a-Si3N4 with 4.3 NH2/nm² and 4.3 NH/nm², etch step (*N)2(*NH)Si(NH2) + H2O(g) → (*N)2(*NH)Si(OH) + NH3(g) (H2O replacing NH2), at the Si atom initially coordinated to four N atoms at 1.71, 1.71, 1.81 and 1.85 Å, breaking the 1.71 Å bond, 1.16 nm² supercell by r2SCAN+rVV10 (remark: this method missed its lab check on barriers; its edge-sharing tetrahedra may be unusually reactive; one patch of a glass that a learned potential made; one site of one small amorphous model; other bonds change too; the surface is metastable, as it has a lower form) => activation barrier (from the adsorbed state) 1.39 eV, transition-state energy (relative to the separated reactants) 0.90 eV, reverse barrier (from an intermediate) 2.40 eV
Ge(001)-2x1:H, reaction H* + H* → H2(g) (recombinative desorption) at the two atoms of one dimer (Ge-H and Ge-H), surface cell area 2.56 nm² by RPBE//r2SCAN+rVV10 (remark: r2SCAN+rVV10 missed its lab check on barriers) => activation barrier 1.91 eV, reverse barrier (from the adsorbed products) 1.03 eV
amorphous SiO2 with 4.1 OH per 100 Å² of surface, reaction Hthd → thd* + H* (by O-H scission, opening one of the surface's Si-O bonds; Hthd = 2,2,6,6-tetramethyl-3,5-heptanedione (enol)), 1.45 nm² surface unit cell by ωB97M-V//r2SCAN+rVV10 (remark: r2SCAN+rVV10 missed its lab check on barriers; one patch of a glass that a learned potential made; the slab has a lower form) => activation barrier (from the adsorbed state) 1.35 eV, transition-state energy (relative to the separated reactants) 0.03 eV
hydroxylated monoclinic HfO2(-111) with 2.3 terminal and 2.3 bridging OH/nm², reaction O-H* + Hf(OMe)4 → O-Hf(OMe)3* + MeOH (first ligand exchange), surface cell area 1.31 nm² by r2SCAN+rVV10 (remark: this method missed its lab check on barriers; a higher saddle may lie on the way) => activation barrier (from the adsorbed state) 0.82 eV, transition-state energy (relative to the separated reactants) -3.39 eV, reverse barrier (from the adsorbed products) 0.23 eV, overall barrier (largest rise from any state to a later one, desorption included) 1.60 eV
dimerized Si(100)-(2×1), θ(H) = 1 ML, one H on every dimer atom, reaction Si-H* + Hf(MeCp)2Me(OMe) → Si-Hf(MeCp)2(OMe)* + CH4 (ligand exchange on a hydrogen-ended surface), surface cell area 1.18 nm² by HSE06-D3(BJ)//r2SCAN+rVV10 (remark: not checked against measurements) => activation barrier (from the adsorbed state) 1.27 eV, transition-state energy (relative to the separated reactants) 0.45 eV, reverse barrier (from the adsorbed products) 1.36 eV
H-covered Si(001)-2×1, strained by +3.0% in its plane, reaction Ge (second layer) + Si (top layer) → Ge (top layer) + Si (second layer) (direct exchange between the top two layers; the two bonded atoms swap places directly, with no adatom or vacancy to help), 2.51 nm² cell by rev-vdW-DF2//r2SCAN+rVV10 (remark: not checked against measurements) => activation barrier 3.24 eV, reverse barrier 3.12 eV
clean Si(001)-2x1, one C in the nearest non-bonded like site of the top layer, reaction PH3(g) → PH2* + H* (dissociative adsorption) at the two atoms of one dimer (bare Si and bare Si), surface cell area 2.36 nm² by r2SCAN+rVV10 (remark: this method missed its lab check on barriers) => activation barrier (from the adsorbed state) 0.68 eV, transition-state energy (relative to the separated reactants) -0.58 eV, reverse barrier 1.83 eV
bare tungsten(110), reaction Mo(PhEt)2 → C16H19Mo* + H* (by C-H scission; Mo(PhEt)2 = bis(ethylbenzene)molybdenum) at a full inhibitor layer of 3-hexyne (bound by hexyne → C6H9* + ½ H2; 3.4 per nm²), 1.48 nm² surface unit cell by rev-vdW-DF2//r2SCAN+rVV10 (remark: not checked against measurements) => activation barrier (from the adsorbed state) 2.11 eV
bare Mo(110), reaction CH3S* → CH3* + S* at a full inhibitor layer of methanethiol (bound by MeSH → CH3S* + ½ H2; 7.8 per nm²), 1.54 nm² cell by r2SCAN+rVV10 (remark: this method missed its lab check on layers' densities and losses) => activation barrier 0.72 eV
amorphous Al2O3 with 7.2 OH per 100 Å² of surface, reaction [C6H5N]H* + Ru(EtCp)2 → [C6H5N]Ru(EtCp)* + EtCpH (Ru(EtCp)2 = bis(ethylcyclopentadienyl)ruthenium) at a full inhibitor layer of aniline (bound by aniline + OH* → C6H6N* + H2O; 4.5 per nm²), less one molecule per cell,, 1.11 nm² surface unit cell by rev-vdW-DF2//r2SCAN+rVV10 (remark: not checked against measurements; a higher saddle may lie on the way; crowded by its periodic images; one patch of a glass that a learned potential made; the slab has a lower form) => activation barrier (from the adsorbed state) 3.94 eV
hydroxylated hexagonal La2O3(0001), with 10.0 OH per nm², reaction OH* + EtSH → SEt* + H2O (surface group's replacement), 1.20 nm² cell by r2SCAN+rVV10 (remark: not checked against measurements; a barrierless path may exist; a higher saddle may lie on the way; a lower path may exist; the product isn't quite the equation's; the saddle covers only a later part of the step) => activation barrier (from an intermediate) 0.07 eV, transition-state energy (relative to the separated reactants) -0.83 eV, reverse barrier (from an intermediate) 0.06 eV, overall barrier (largest rise from any state to a later one, desorption included) 0.68 eV
amorphous Ta2O5 with 4.7 OH per 100 Å² of surface, reaction O-H* + MoO2(acac)2 → O-MoO2(acac)* + Hacac (MoO2(acac)2 = bis(acetylacetonato)dioxomolybdenum), 1.27 nm² surface unit cell by HSE06-D3(BJ)//r2SCAN+rVV10 (remark: r2SCAN+rVV10 missed its lab check on barriers; a higher saddle may lie on the way; a lower path may exist; one patch of a glass that a learned potential made; the slab has a lower form) => activation barrier (from the adsorbed state) 0.20 eV, transition-state energy (relative to the separated reactants) -1.90 eV